Simulation summary

Pb7S5SeTe (space group Imm2), neutral Se self-interstitial, calculated in a cell of 28 atoms | r2SCAN meta-GGA (remark: doubtful: the cell may not be fully relaxed) | maximum displacement of a host atom from its unrelaxed position 1.323 angstrom
CdS2SeZn2 (space group Cm), neutral interstitial O atom, calculated in a cell of 36 atoms | r2SCAN meta-GGA | maximum displacement of a host atom from its unrelaxed position 0.815 angstrom
MoPt14V (space group P4/mmm), neutral interstitial H atom, calculated in a cell of 32 atoms | r2SCAN meta-GGA | maximum displacement of a host atom from its unrelaxed position 0.053 angstrom
S2Sc3Si (space group Immm), neutral interstitial H atom, calculated in a cell of 30 atoms | r2SCAN meta-GGA | maximum displacement of a host atom from its unrelaxed position 0.115 angstrom
Br6NiTc (space group P-31m), neutral Br self-interstitial, calculated in a cell of 24 atoms | rev-vdW-DF2 | maximum displacement of a host atom from its unrelaxed position 0.751 angstrom
AsIn8P6Sb (space group Pm), neutral In self-interstitial, calculated in a cell of 32 atoms | r2SCAN meta-GGA | maximum displacement of a host atom from its unrelaxed position 0.330 angstrom
Al6CuNi4Rh (space group Amm2), neutral interstitial H atom, calculated in a cell of 24 atoms | r2SCAN meta-GGA | maximum displacement of a host atom from its unrelaxed position 0.139 angstrom
CuSbSn (space group P3m1), neutral Sn self-interstitial, calculated in a cell of 27 atoms | r2SCAN meta-GGA | maximum displacement of a host atom from its unrelaxed position 2.064 angstrom